Calculated properties

With ωB97X-D3(BJ), we obtain for gaseous GeMe3(NH2)⁺ (doublet, cation of: aminotrimethylgermane) a largest C-Ge-N angle of 102 degrees.